DFT results

According to DFT-r2SCAN, a chemically disordered alloy of AlxMo1−xP (x = 0.938) (F-43m) has an average sphere-integrated spin moment magnitude per Mo atom of 1.11 μ_B.